Q: What does r2SCAN on HSE06 geometries give for the vacancy–Ge complex (Va_O–Ge_Y) in cubic O3Y2 (charge -2, spin 1/2, on the Y site with 6 O at a mean 2.28 Å, about C1 symmetry, nucleus: Y with 5 O at 2.23 to 2.29 Å, 3.24 Å from the atom with the most spin)?
A: The net spin on the atom (in its Voronoi cell) is 0.033 electrons.